Computed values

| Crystal | Symmetry | System | Functional | Remark | Result |
|---|---|---|---|---|---|
| Bi2Ge3O9 | P63/m | Si substituting for Ge, 1 in 6 | HSE06 | doubtful: it includes the strain energy of another functional's geometry | substitution energy -3.63 eV |
| VCo₂Si₃ | R3m | Fe on the Co site (next to 5 Si and 3 V), 1-in-8 replacement | r²SCAN+rVV10 | - | density of states within about 0.4 eV of the Fermi level 0.535 states/eV per atom |